Simulation summary

compound & symmetry & functional & remark & result & experimental value \\
\hline
orthorhombic Ca$_{2}$CdSe$_{3}$ & Immm, no. 71 & DFT-LDA & - & shear modulus (VRH average) 15.04 GPa; polycrystalline Young's modulus (Hill) 41.09 GPa; Poisson's ratio ν$_{H}$ in the Hill approximation 0.366; longitudinal sound velocity v$_{l}$ (polycrystalline) 3.892 km/s; transverse sound velocity v$_{t}$ of the polycrystalline aggregate 1.789 km/s & - \\
rhombohedral RaNiBr$_{6}$ & R$\bar{3}$m, no. 166 & PET-MAD-S 1.6 (machine-learned potential) & - & shear modulus (VRH average) 11.01 GPa; polycrystalline Young's modulus (Hill) 28.24 GPa; c$_{11}$ 28.17 GPa; c$_{12}$ 10.54 GPa; c$_{13}$ 18.32 GPa; c$_{33}$ 65.60 GPa & - \\
Na2InLaIBr5 & P1 & GGA-PBEsol & - & shear modulus (VRH average) 4.37 GPa; polycrystalline Young's modulus (Hill) 11.95 GPa; Poisson's ratio ν$_{H}$ in the Hill approximation 0.368; longitudinal sound velocity v$_{l}$ (polycrystalline) 2.307 km/s; transverse sound velocity v$_{t}$ of the polycrystalline aggregate 1.056 km/s & - \\
rhombohedral Mg$_{3}$Ga$_{2}$O$_{6}$ & R3m, no. 160 & GGA-PBEsol & - & shear modulus (VRH average) 47.40 GPa; polycrystalline Young's modulus (Hill) 128.7 GPa; c$_{11}$ 220.8 GPa; c$_{12}$ 146.0 GPa; c$_{13}$ 94.65 GPa & - \\
tetragonal TaW$_{4}$ & I4/mmm, no. 139 & EAM (force field) & - & shear modulus (VRH average) 135.3 GPa; polycrystalline Young's modulus (Hill) 349.7 GPa; c$_{11}$ 446.6 GPa; c$_{12}$ 197.9 GPa; c$_{13}$ 199.4 GPa; c$_{33}$ 444.8 GPa & Ta0.2W0.8 (alloy, Im-3m): Young's modulus 321 GPa (polycrystal, powder metallurgy, read from smoothed curve) \\
InGa3Sb4 & Pmm2 & GGA-PBEsol & - & shear modulus (VRH average) 26.11 GPa; polycrystalline Young's modulus (Hill) 66.42 GPa; Poisson's ratio ν$_{H}$ in the Hill approximation 0.272; Vickers hardness (empirical model) 3.943 GPa; longitudinal sound velocity v$_{l}$ (polycrystalline) 3.855 km/s; transverse sound velocity v$_{t}$ of the polycrystalline aggregate 2.158 km/s & - \\
cubic Au$_{4}$In$_{7}$Sn & P$\bar{4}$3m, no. 215 & PET-OMAD-S (machine-learned potential) & - & shear modulus (VRH average) 13.74 GPa; polycrystalline Young's modulus (Hill) 38.61 GPa; c$_{11}$ 85.17 GPa; c$_{12}$ 59.26 GPa; c$_{44}$ 14.29 GPa; Poisson's ratio ν$_{H}$ in the Hill approximation 0.405 & - \\
TiRu2CN2 & P-3m1 & HSE & - & shear modulus (VRH average) 73.56 GPa; polycrystalline Young's modulus (Hill) 202.0 GPa; c$_{11}$ 565.1 GPa; c$_{12}$ 226.5 GPa; c$_{13}$ 168.5 GPa; c$_{33}$ 288.6 GPa & - \\
rhombohedral PtAl$_{4}$ & R$\bar{3}$m, no. 166 & PET-OMat-S (machine-learned potential) & - & shear modulus (VRH average) 21.81 GPa; polycrystalline Young's modulus (Hill) 60.82 GPa; c$_{11}$ 102.8 GPa; c$_{12}$ 78.21 GPa; c$_{13}$ 86.45 GPa; c$_{33}$ 200.4 GPa & - \\
trigonal NbMoAs$_{2}$ & P3m1, no. 156 & PET-OMat-S (machine-learned potential) & - & shear modulus (VRH average) 100.5 GPa; polycrystalline Young's modulus (Hill) 250.3 GPa; c$_{11}$ 232.2 GPa; c$_{12}$ 93.62 GPa; c$_{13}$ 129.4 GPa; c$_{33}$ 346.1 GPa & - \\
orthorhombic Sc$_{3}$Ni$_{6}$ZnIn$_{2}$ & Immm, no. 71 & GGA-PBEsol & - & shear modulus (VRH average) 53.94 GPa; polycrystalline Young's modulus (Hill) 142.9 GPa; maximum zone-centre phonon frequency ω$_{max}$ of the modelled cell 264.6 cm⁻¹; energy relative to the composition-weighted average of ScNi$_{2}$In and ScNi$_{2}$Zn in their Fm$\bar{3}$m forms 6.461 meV per atom; Poisson's ratio ν$_{H}$ in the Hill approximation 0.325; longitudinal sound velocity v$_{l}$ (polycrystalline) 5.237 km/s & - \\
cubic ZrRuNiAl & F$\bar{4}$3m, no. 216 & PET-OMat-S (machine-learned potential) & - & shear modulus (VRH average) 41.48 GPa; polycrystalline Young's modulus (Hill) 114.9 GPa; c$_{11}$ 191.7 GPa; c$_{12}$ 155.1 GPa; c$_{44}$ 71.07 GPa; Poisson's ratio ν$_{H}$ in the Hill approximation 0.386 & - \\
Sr4Zr3PbO12 & Im-3m & MACE-MPA-0 (machine-learned potential) & - & shear modulus (VRH average) 77.79 GPa; polycrystalline Young's modulus (Hill) 197.5 GPa; c$_{11}$ 280.8 GPa; c$_{12}$ 73.72 GPa; c$_{44}$ 64.15 GPa; Poisson's ratio ν$_{H}$ in the Hill approximation 0.269 & - \\
Pb2ZnSSe2 & Imm2 & MACE-MPA-0 (machine-learned potential) & - & shear modulus (VRH average) 8.00 GPa; polycrystalline Young's modulus (Hill) 20.97 GPa; Poisson's ratio ν$_{H}$ in the Hill approximation 0.311; longitudinal sound velocity v$_{l}$ (polycrystalline) 2.115 km/s; transverse sound velocity v$_{t}$ of the polycrystalline aggregate 1.109 km/s; Θ$_{D}$ (elastic) 120.9 K & - \\
tetragonal Cu$_{2}$ZnBr$_{4}$ & I$\bar{4}$2m, no. 121 & MACE-MPA-0+D3(BJ) (machine-learned potential) & - & shear modulus (VRH average) 10.05 GPa; polycrystalline Young's modulus (Hill) 26.30 GPa; c$_{11}$ 28.80 GPa; c$_{12}$ 18.06 GPa; c$_{13}$ 20.59 GPa; c$_{33}$ 31.50 GPa & - \\
orthorhombic LuScO$_{2}$BrCl & Pmm2, no. 25 & rVV10 & - & shear modulus (VRH average) 22.97 GPa; polycrystalline Young's modulus (Hill) 57.42 GPa; Poisson's ratio ν$_{H}$ in the Hill approximation 0.250 & - \\
tetragonal ZrIn$_{2}$Ga & I4/mmm, no. 139 & PET-MAD-S 1.6 (machine-learned potential) & - & shear modulus (VRH average) 51.61 GPa; polycrystalline Young's modulus (Hill) 127.9 GPa; c$_{11}$ 145.6 GPa; c$_{12}$ 76.90 GPa; c$_{13}$ 41.80 GPa; c$_{33}$ 131.8 GPa & - \\
tetragonal CaGaN & P4/nmm, no. 129 & PET-OMAD-S (machine-learned potential) & - & shear modulus (VRH average) 47.57 GPa; polycrystalline Young's modulus (Hill) 120.0 GPa; c$_{11}$ 135.4 GPa; c$_{12}$ 57.96 GPa; c$_{13}$ 43.11 GPa; c$_{33}$ 198.7 GPa & - \\
tetragonal HfTaNb & I4mm, no. 107 & PET-OMat-S (machine-learned potential) & - & shear modulus (VRH average) 34.00 GPa; polycrystalline Young's modulus (Hill) 93.94 GPa; c$_{11}$ 198.3 GPa; c$_{12}$ 87.28 GPa; c$_{13}$ 104.5 GPa; c$_{33}$ 201.1 GPa & - \\
monoclinic AlBP$_{2}$ & Cm, no. 8 & GGA-PBEsol & - & shear modulus (VRH average) 72.18 GPa; polycrystalline Young's modulus (Hill) 178.4 GPa; maximum zone-centre phonon frequency ω$_{max}$ of the modelled cell 697.2 cm⁻¹; energy relative to the composition-weighted average of BP and AlP in their P63mc forms 253.8 meV per atom; Poisson's ratio ν$_{H}$ in the Hill approximation 0.236; Vickers hardness (empirical model) 10.90 GPa & - \\
rhombohedral SrMg$_{2}$Sb$_{2}$O$_{8}$ & R$\bar{3}$, no. 148 & MACE-MPA-0 (machine-learned potential) & - & shear modulus (VRH average) 23.92 GPa; polycrystalline Young's modulus (Hill) 59.96 GPa; c$_{11}$ 143.7 GPa; c$_{12}$ 65.48 GPa; c$_{13}$ 19.25 GPa; c$_{33}$ 23.50 GPa & - \\
monoclinic AlInSi$_{2}$O$_{7}$ & C2, no. 5 & DFT-LDA & - & shear modulus (VRH average) 72.93 GPa; polycrystalline Young's modulus (Hill) 193.5 GPa; maximum zone-centre phonon frequency ω$_{max}$ of the modelled cell 1098 cm⁻¹; Poisson's ratio ν$_{H}$ in the Hill approximation 0.327; longitudinal sound velocity v$_{l}$ (polycrystalline) 7.974 km/s; transverse sound velocity v$_{t}$ of the polycrystalline aggregate 4.047 km/s & - \\
orthorhombic RaBe$_{2}$AsP & Cmcm, no. 63 & GGA-PBEsol & - & shear modulus (VRH average) 47.37 GPa; polycrystalline Young's modulus (Hill) 114.7 GPa; maximum zone-centre phonon frequency ω$_{max}$ of the modelled cell 546.6 cm⁻¹; energy relative to the composition-weighted average of RaBe$_{2}$P$_{2}$ and RaBe$_{2}$As$_{2}$ in their I4/mmm forms 1.378 meV per atom; Poisson's ratio ν$_{H}$ in the Hill approximation 0.211; longitudinal sound velocity v$_{l}$ (polycrystalline) 4.605 km/s & - \\
trigonal Ca$_{2}$MnO$_{3}$ & P$\bar{3}$m1, no. 164 & GGA-PBEsol & - & shear modulus (VRH average) 55.37 GPa; polycrystalline Young's modulus (Hill) 145.4 GPa; c$_{11}$ 215.7 GPa; c$_{12}$ 101.9 GPa; c$_{13}$ 77.72 GPa; c$_{33}$ 223.1 GPa & - \\
Ta7W & Cmmm & EAM (force field) & - & shear modulus (VRH average) 74.62 GPa; polycrystalline Young's modulus (Hill) 199.5 GPa; Poisson's ratio ν$_{H}$ in the Hill approximation 0.337; longitudinal sound velocity v$_{l}$ (polycrystalline) 4.219 km/s; transverse sound velocity v$_{t}$ of the polycrystalline aggregate 2.093 km/s; Θ$_{D}$ (elastic) 268.5 K & - \\
ScZn2 & P6/mmm & SevenNet-0 (machine-learned potential) & - & shear modulus (VRH average) 24.84 GPa; polycrystalline Young's modulus (Hill) 67.81 GPa; maximum zone-centre phonon frequency ω$_{max}$ of the modelled cell 202.5 cm⁻¹; Poisson's ratio ν$_{H}$ in the Hill approximation 0.365; longitudinal sound velocity v$_{l}$ (polycrystalline) 4.595 km/s; transverse sound velocity v$_{t}$ of the polycrystalline aggregate 2.119 km/s & - \\
tetragonal Zr$_{2}$HfGeO$_{8}$ & I$\bar{4}$, no. 82 & r²SCAN & - & shear modulus (VRH average) 54.02 GPa; polycrystalline Young's modulus (Hill) 149.9 GPa; maximum zone-centre phonon frequency ω$_{max}$ of the modelled cell 762.8 cm⁻¹; energy relative to the composition-weighted average of ZrGeO$_{4}$ and ZrHfO$_{4}$ in their I41/a forms -11.77 meV per atom; Poisson's ratio ν$_{H}$ in the Hill approximation 0.388 & - \\
rhombohedral LaYSeTe & R3m, no. 160 & PET-MAD-S 1.6 (machine-learned potential) & - & shear modulus (VRH average) 27.25 GPa; polycrystalline Young's modulus (Hill) 71.51 GPa; c$_{11}$ 99.52 GPa; c$_{12}$ 37.98 GPa; c$_{13}$ 52.58 GPa; c$_{33}$ 85.38 GPa & - \\
Hf2NiSn3 & R-3m & HSE & - & shear modulus (VRH average) 44.60 GPa; polycrystalline Young's modulus (Hill) 118.2 GPa; c$_{11}$ 158.5 GPa; c$_{12}$ 82.56 GPa; c$_{13}$ 70.85 GPa; c$_{33}$ 271.4 GPa & - \\
trigonal Ga$_{6}$P$_{5}$Sb & P3m1, no. 156 & PET-OMat-S (machine-learned potential) & - & shear modulus (VRH average) 40.73 GPa; polycrystalline Young's modulus (Hill) 101.5 GPa; c$_{11}$ 121.3 GPa; c$_{12}$ 42.86 GPa; c$_{13}$ 30.27 GPa; c$_{33}$ 149.5 GPa & - \\
tetragonal In$_{4}$NP$_{2}$As & P$\bar{4}$m2, no. 115 & GFN1-xTB (tight binding) & - & shear modulus (VRH average) 20.35 GPa; polycrystalline Young's modulus (Hill) 55.21 GPa; c$_{11}$ 99.13 GPa; c$_{12}$ 41.21 GPa; c$_{13}$ 51.99 GPa; c$_{33}$ 88.36 GPa & - \\
tetragonal Mg$_{2}$Ti$_{2}$Zr & I4/mmm, no. 139 & PET-OMAD-S (machine-learned potential) & doubtful: it relaxed to a cell whose proportions differ from the given one's by over 8% & shear modulus (VRH average) 21.90 GPa; polycrystalline Young's modulus (Hill) 58.90 GPa; c$_{11}$ 127.9 GPa; c$_{12}$ 12.29 GPa; c$_{13}$ 50.95 GPa; c$_{33}$ 84.26 GPa & - \\